DFT results

HSE06+D3 run on pseudo-hollandite Cr5TlSe8 (remark: D3 may have made this false) finished: spin moment of Cr = 2.98 μB
vdW-DF-cx run on CrSc3O6 in R-3 finished: spin moment of Cr = 2.38 μB
r2SCAN+D3 run on spinel Cr2ZnS4 in Fd-3m (remark: D3 may have made this false) finished: spin moment of Cr = 2.76 μB
vdW-DF2 run on CrCl2 in Pnnm finished: spin moment of Cr = 3.38 μB [experiment: ordered moment = 3.86 μB (distorted rutile, for Cr)]